crystal  symmetry  functional  ⟨dNN⟩ (Sb site, 9-fold coordination) [Å]
Ni8Sb2P  C2/m  r2SCAN  2.592